First-principles data

* NiRh4Ir5 [P4/mmm, No. 123]: r2SCAN states at the Fermi level 1.06 per eV per atom
* WCrIr6 [P4/mmm, No. 123]: r2SCAN states at the Fermi level 0.55 per eV per atom
* Sn2TeSe3 [Pm], 119Sn Mössbauer spectrum: r2SCAN+rVV10 mean isomer shift against CaSnO3 or SnO2 1.47 mm/s
* Hf3Ti4TaN8 [R-3m, No. 166]: r2SCAN nearest neighbours (Ti–N) 2.16 Å, nearest neighbours (Ta–N) 2.20 Å, nearest neighbours (Hf–N) 2.21 Å